DFT results

NaI (sodium iodide) (space group P6_3/mmc) | r²SCAN | crystal density: 3.69 g/cm^3 | energy relative to competing phases: 13 meV per atom | cohesive energy: 2.64 eV/atom [lab value: NaI (Fm-3m): density = 3.67 g/cm³ (undoped), cohesive energy = 507 kJ/mol, or 2.63 eV per atom]
RuAs4 (ruthenium arsenide) (space group C2/m) | r2SCAN+rVV10 | crystal density: 6.88 g/cm^3 | cohesive energy: 4.04 eV/atom | density of states at the Fermi energy: 0.002 per eV per atom
intermetallic CaNiSn3 (space group I4mm) | r²SCAN | crystal density: 6.37 g/cm^3 | energy relative to competing phases: 55 meV per atom | cohesive energy: 3.66 eV/atom | density of states at the Fermi energy: 0.32 per eV per atom
CeHfO4 (cerium hafnium oxide) (space group C2/c) | r²SCAN | crystal density: 8.29 g/cm^3 | cohesive energy: 7.32 eV/atom